Computed values

amorphous InGaZnO_x (In/Ga/Zn molar ratio 3/1/2), O atom (bonded to 2 In, 1 Ga and 1 Zn; to 2 In and 1 Ga without the defect; 3.46 Å from the defect) at an O vacancy (charge 0; the missing O was bonded to 1 In, 2 Ga and 1 Zn; nearest metals In at 1.7 Å, Ga at 2.0 Å, Zn at 2.1 Å, Ga at 2.2 Å and In at 3.7 Å) by r2SCAN (remark: such values missed their lab check; a learned potential made the glass; it may ionize in a larger cell) => ¹⁷O quadrupolar coupling constant C_Q 4.81 MHz, asymmetry parameter η of the electric field gradient tensor 0.35
hexagonal elemental ruthenium in P6<sub>3</sub>/mmc, no. 194, O hopping between interstitial positions, along [001], the fastest diffusion direction, p(H<sub>2</sub>O) = p(H<sub>2</sub>) = 1 bar, assuming a dilute solution and no compound formation by PBEsol + harmonic transition-state theory on rescaled r²SCAN geometries and vibrations (remark: the same calculation in r2SCAN missed its lab check on diffusivities; reaching this path from the most stable site may cost more) => log10 P (permeability in atoms/m/s, T = 100 °C) -44.6, log10 P (permeability in atoms/m/s, T = 400 °C) -15.7, log10 P (permeability in atoms/m/s, T = 800 °C) -2.2
the gas-phase reaction IrCl(PF3)2 + NH3 → Ir(NH2)(PF3)2 + HCl by transition-state theory on ωB97M(2)//PBE0-D3(BJ) (remark: not checked against measurements; the saddle lies below the separated products; the barrier from the reactants' complex may be much higher) => log10 of the effective first-order rate constant in s⁻¹ for 100 Pa of coreactant at 200 °C -3.6, log10 of the effective first-order rate constant in s⁻¹ for 100 Pa of coreactant at 300 °C -2.5, log10 of the effective first-order rate constant in s⁻¹ for 100 Pa of coreactant at 400 °C -1.7
tetragonal tungsten silicide in I4/mmm, no. 139, Na hopping between interstitial positions by optB86b-vdW on r²SCAN geometries (remark: not checked against measurements) => migration barrier within the (001) plane 2.13 eV, upper bound on the barrier to 3D long-range migration, E<sub>m</sub> 3.36 eV
fluorinated anatase TiO2(101), with 5.2 terminal F and 5.2 bridging F per nm², etch step *TiF2 + HF(g) → *TiF2-F + H (on 1 F) (HF splitting its H-F bond), in-plane cell area of 1.16 nm² by RPBE//r²SCAN+rVV10 (remark: not checked against measurements; other bonds change too; the product isn't quite the equation's) => reverse barrier height 0.94 eV
HNMe2 adsorbed on GaN(0001), with NH2 on three in four of the top Ga atoms and NH3 on the rest, adsorbed as the whole molecule, 0.95 per square nanometre by ωB97M-V//r²SCAN+rVV10 (remark: not checked against measurements; the slab has an unscreened polarization field) => binding energy to the surface (negative if bound) -0.52 eV
SiO<sub>2</sub>/Si(110) (model 2), Si atom (bonded to 4 O at 1.60 to 1.62 Å; 4.6 Å into the amorphous SiO2 from the interface) in a stack by HSE06 (remark: one small model of the interface) => Si IAO charge (ground state) 1.85 e
N on O's site in amorphous In-Ga oxide (In:Ga = 3:1), at an O site originally bonded to Ga at 1.91 Å, In at 2.20 Å, In at 2.21 Å, In at 2.33 Å by HISS (remark: a learned potential made the glass; not checked against measurements, and a related check on crystals missed; one site in one model) => reaction energy E<sub>r</sub> for occupying the vacant O site from ½N<sub>2</sub> (charge state going from 0 to -1, electron chemical potential at the CBM, negative if downhill) -1.20 eV, reaction energy E<sub>r</sub> for occupying the vacant O site from ½N<sub>2</sub> (charge state going from +2 to -1, electron chemical potential at the CBM, negative if downhill) -0.70 eV
F_O in a-InGaZnO<sub>4</sub> (cooling rate 270 K/ps), first coordination shell of the O site before defect formation: Ga 1.84 Å, Zn 1.98 Å, Zn 2.15 Å, In 2.20 Å by r2SCAN (remark: a learned potential made the glass; not checked against measurements; one site in one model) => reaction energy E<sub>r</sub> for occupying the vacant O site from ½F<sub>2</sub> (charge state going from 0 to +1, electron chemical potential at the CBM, negative if downhill) -4.61 eV, reaction energy E<sub>r</sub> for occupying the vacant O site from ½F<sub>2</sub> (charge state going from +2 to +1, electron chemical potential at the CBM, negative if downhill) -4.85 eV
gaseous ZrCl3(NMe2), name: trichloro(dimethylamido)zirconium by ωB97M-V//ωB97X-D3(BJ) => E(anion, optimized) − E(anion, neutral geometry) -0.56 eV
α-cristobalite SiO2(101) with 4.9 single silanols per nm², then modified (added HCl: 0.6 per nm²), recoil ejection of Cl from the surface, Cl atom 1.59 Å below the topmost atom, with 1 Cl-Si bond to the surface, 6.793 eV recoil along the outward surface normal, 1.63 nm² cell, 0 K, single trajectory by r²SCAN molecular dynamics => height of the Cl atom above its initial position at 101.79 fs 3.51 Å
hydroxylated α-Al<sub>2</sub>O<sub>3</sub>(0001) (15.3 bridging OH/nm²), surface O atom (bonded to 2 Al, and to Ti of the adsorbate; accepting an H bond from O; level with the adsorbate-free surface's top heavy atom) beside the adsorbed product of the step O-H* + TiCl4 → O-TiCl3* + HCl, surface coverage 0.73 nm⁻² by HSE06 ΔSCF on r²SCAN+rVV10 geometries (remark: its lab check passed, but had no case like this; the product may have lower forms) => binding energy E<sub>b</sub> of the oxygen 1s level with respect to the vacuum level of the surface without adsorbates (calibrated to one measured line) 534.21 eV, O 1s binding energy shift relative to the substrate peak 0.05 eV
tetragonal (P42/nmc) Hf0.5Zr0.5O2 with Ca on 3.12% of the cation sites and compensating vacancies on 1.56% of the O sites, clamped to the polar phase's (111) plane at -3% biaxial strain, in its own lowest orientation, one quasi-random Zr16Hf15CaO63 cell by r2SCAN (remark: the same calculation in r2SCAN+rVV10 missed its lab check; the tetragonal cell is distorted, and is tetragonal only on average) => mean strain-clamped static permittivity, electronic plus ionic 21.6, zero-frequency out-of-plane permittivity, strain-clamped, with the fourfold axis roughly 55° from the film normal 17.8, lowest principal static dielectric constant at constant strain 16.5, intermediate principal value of the clamped static dielectric tensor 20.3, maximum principal static dielectric constant, strain-clamped 28.1
gas-phase dissociation Ni(MeCp)2⁺ → Ni(MeCp) + MeCp⁺ by ωB97M-V//ωB97X-D3(BJ) (remark: not checked against measurements; a ground state's spin is unsure) => ΔE<sub>diss</sub>(0 K) 5.12 eV
gaseous Au(PF3)⁻, singlet, anion of: (trifluorophosphine)gold by ωB97X-D3(BJ) => Au–P distance 2.569 Å
IrAl(110) slab with one Ge atom substituted at the Al site 4.4 Å below its Al/Ir-terminated surface by rev-vdW-DF2 (remark: this method missed its lab check on pure metals) => formation energy of substitutional Ge on the Al site (referenced to the elemental solids) 2.10 eV
magnesium impurity at the asymmetric Σ9 CSL boundary on (111)/(-1-15), tilted about [1-10], in fcc Cu, on a Cu site at a distance of 3.2 Å from the grain boundary plane, 1 solute atom per 1.00 nm² of boundary by r2SCAN (remark: this method missed its lab check) => solute segregation energy, referenced to a substitutional site in bulk Cu (negative values favour segregation) -0.30 eV
monoclinic hafnium(IV) oxide in P2<sub>1</sub>/c, no. 14, point defect Ag<sub>i</sub>, N↑ − N↓ equivalent to 0 μB at q = +1 and 1 μB at q = 0 by r2SCAN (remark: one charge is never the lowest (negative U); the host also self-traps holes; such values missed their lab check) => spectral width of the emission at T = 0 K (h⁺ capture, initial q = 0) 0.50 eV
gas-phase dissociative electron attachment e⁻ + SnMe2(vinyl) → SnMe2⁻ + C2H3 by PBE0-D3(BJ)//ωB97X-D3(BJ) (remark: not checked against measurements) => thermodynamic threshold energy at 0 K 1.25 eV
Y/Mo co-substituted anatase TiO<sub>2</sub> with 2 Y and 1 Mo on the Ti sublattice per 8 f.u., lowest-energy configuration found, zero stress, space group P1 by r²SCAN+rVV10 (remark: not checked against measurements; the anatase cell is partly reconstructed) => smallest of the lattice parameters a, b and c 3.720 Å, second-longest lattice constant 3.829 Å, length of the longest unit-cell vector 10.612 Å, cell volume per formula unit 37.12 Å³, largest displacement magnitude u<sub>max</sub> from ideal positions 1.26 Å
CCC(a) → C2(a) + C(a), NbSi<sub>2</sub>(10-12), Si termination by RPBE//rev-vdW-DF2 (remark: the surface itself rearranges; the saddle has no imaginary mode on a rigid slab; the barrier may be too low, as DFT didn't follow the whole path) => activation energy from the adsorbed reactant 2.06 eV
hydrogenated amorphous silicon carbonitride (SiCN:H) with 21% H (modelled as Si46N32C26H28), one NO molecule, at one cell's bottleneck, centred 1.83 Å from the nearest atom of the undisturbed glass, closest contact O to H 1.93 Å by r²SCAN on r²SCAN+rVV10 geometries (remark: not checked against measurements; the glass is a bond-switching model; the search can miss sites where the gas takes an electron or reacts; for the intact gas, which may also react with the glass; the gas reacts beyond the saddle) => permeation barrier (highest point on the lowest-barrier path through the glass, relative to the free gas) 1.18 eV, overall diffusion barrier along the optimal minimum-energy path (MEP) through the glass, referenced to the lowest-energy site 1.30 eV
cubic scandium trialuminide in Pm-3m, no. 221, Cr_Sc at the (111) APB, R = 1/2[1-10] by RPBE on r²SCAN geometries (remark: not checked against measurements; the reference site may not be converged) => segregation energy at the site closest to the fault plane (negative = bound) -0.436 eV
Al<sub>0.67</sub>Sc<sub>0.33</sub>N, layered hexagonal, buckling suppressed by constraint, La dopant on 8.33% of cation sites, lattice-matched in plane to wurtzite (0001), biaxially strained by -1%, one SQS supercell (Al<sub>28</sub>Sc<sub>16</sub>La<sub>4</sub>N<sub>48</sub>) by HSE06 on r²SCAN+rVV10 geometries (remark: this method missed its lab check) => calculated bandgap (counting any defect levels) 2.17 eV
RuAl(110) (clean surface), Ru atom (in O3Ru; bonded to 3 O, and to 2 Ru of the surface) of reacted RuO4 (split into O2Ru (on Al and Ru) and 2 × O (on Al and Ru)), surface coverage 1.00 nm⁻² by r²SCAN on r²SCAN+rVV10 geometries (remark: other products may be lower) => ground-state Bader charge of Ru 0.96 e, final-state Bader charge of Ru, including the core-hole charge 0.62 e, Bader electrons gained by the adsorbate upon core-hole creation (overestimates the charge transfer) 1.15
otherwise H-covered Si(110), reaction BH3(g) → BH2* + H* (dissociative adsorption) at two bonded surface atoms (bare Ge and bare Ge), 1.25 nm² cell by RPBE//r²SCAN+rVV10 (remark: not checked against measurements) => pre-reaction adsorption energy, negative when bound -0.69 eV, energy change on going from the separated reactants to the product -0.87 eV
free-standing 1T-ZrSe<sub>2</sub> monolayer with As at the Se site by r²SCAN+rVV10 (remark: depends on the cell's size; a lower bound, as the guest's own compounds aren't counted; not checked against measurements) => formation energy of the neutral defect (Zr-rich, As from solid As) 0.10 eV, formation energy of the neutral defect (Se-rich, As from solid As) 2.34 eV
Cu2O(100) with 5.6 bridging OH per nm² (a model of copper's native oxide), carrying the product of O-H* + Ru(PhEt)(Et-chd) → O-Ru(PhEt)(Et-chd·H)*, reaction Ru(PhEt)(Et-chd·H)* + H2 → RuH(PhEt)(Et-chd·H)* + H* (with that H on an atom that held the fragment), 1.43 nm² slab cell, gas phase at 10 Pa by transition-state theory on HSE06-D3(BJ)//r²SCAN+rVV10 (remark: not checked against measurements; a lower path may exist; with estimated vibrations) => log10 of the rate constant from the adsorbed state in s⁻¹ at 250 °C -1.0
gaseous IrCp(NMe3), name: (cyclopentadienyl)(trimethylamine)iridium by r²SCAN-D4//ωB97X-D3(BJ) (remark: not checked against measurements; an electronic state is unsure) => vertical ionisation energy (VIE) 5.57 eV
Si(100)-(2×1):H with one H per dimer atom, inhibitor layer of butanal (bound by butanal + H* → C4H9O*), supercell area of 1.18 nm² by rev-vdW-DF2//r²SCAN+rVV10 (remark: r2SCAN+rVV10 missed its lab check on layers' densities and losses; this layer may not form) => saturation coverage, until sites run out or further molecules gain over 0.5 eV less than the first 5.9 molecules per nm²
diamond-cubic Ge in Fd-3m, Sn on Ge's site next to interstitial H, at the measured lattice, charge -1, atom: Ge with 1 H at 1.66 Å, 3 Ge at 2.43 Å and 1 Sn at 2.81 Å, 1.7 Å from the defect by HSE06 ΔSCF on r²SCAN geometries (remark: such values missed their lab check; one k-point can split like atoms by about 0.3 eV) => binding-energy shift of the Ge 2p photoemission peak from its position in the defect-free material -0.50 eV
pseudomorphic Al<sub>0.25</sub>Ga<sub>0.75</sub>As layer on a GaAs(001) substrate, mean line of the regular As atoms inside the Al0.25Ga0.75As in a stack by HSE06 ΔSCF (remark: one small model of the interface; the alloy is an ordered stand-in; includes this model's interface dipole) => As 3d core-electron binding energy shift (ΔCEBE) from gas-phase AsH<sub>3</sub> (vacuum-level reference) to the solid (GaAs VBM reference) -8.44 eV